Calculations on amorphous Si69Ca31 oxynitride with 58% N with r2SCAN with HSE06's shift (remark: a learned potential made the glass) yield a calculated optical band gap Eg from the Tauc plot of 4.82 eV and a n(633 nm) of 1.864.

Calculations on amorphous Zr57Hf32Al11 oxide with r2SCAN with HSE06's shift (remark: a learned potential made the glass) yield a calculated optical band gap Eg from the Tauc plot of 5.29 eV and a n(633 nm) of 2.112.

With r2SCAN with HSE06's shift, we obtain for amorphous Te72Si21Ge7 (remark: a learned potential made the glass; this method failed a lab check: Tauc gap, between like materials) a calculated optical band gap Eg from the Tauc plot of 0.946 eV.

With r2SCAN with HSE06's shift, we obtain for amorphous Si68P21Ba6Na5 oxide (remark: a learned potential made the glass) a calculated optical band gap Eg from the Tauc plot of 6.86 eV and a n(633 nm) of 1.490.

With r2SCAN with HSE06's shift, we obtain for amorphous Hf61Ta17Zr17Pb5 oxide (remark: a learned potential made the glass) a calculated optical band gap Eg from the Tauc plot of 4.95 eV and a n(633 nm) of 2.122.

Calculations on amorphous Al2O3-SiO2-TiO2-BaO (29 mol% Al2O3, 16.8 mol% TiO2 and 9 mol% BaO, balance SiO2) with r2SCAN with HSE06's shift (remark: a learned potential made the glass) yield a calculated optical band gap Eg from the Tauc plot of 4.60 eV and a n(633 nm) of 1.671.

Calculations on amorphous Se41Te25Ge24Si10 with r2SCAN with HSE06's shift (remark: a learned potential made the glass; this method failed a lab check: Tauc gap, between like materials) yield a calculated optical band gap Eg from the Tauc plot of 0.934 eV.

Calculations on amorphous As22Se61Te17 with r2SCAN with HSE06's shift (remark: a learned potential made the glass; this method failed a lab check: Tauc gap, between like materials) yield a calculated optical band gap Eg from the Tauc plot of 1.07 eV.